With RPBE-D3//r²SCAN+rVV10, we obtain for W(CO)6 adsorbed on GaN(0001), with OH on three in four of the top Ga atoms and H2O on the rest (coverage 0.95 per nm², intact) (remark: not checked against measurements; the slab has an unscreened polarization field; the surface is metastable, as it has a lower form) an adsorption energy (negative if bound) of -0.38 eV.
With r²SCAN+rVV10//rev-vdW-DF2, we obtain for CH3 adsorbed on Ru(0001) precovered with 2.5 acac per nm² (1.59 nm² cell, acac: acetylacetonate) (remark: the same calculation in rev-vdW-DF2 missed its lab check on clean surfaces) an adsorption energy (negative if bound) of -2.45 eV.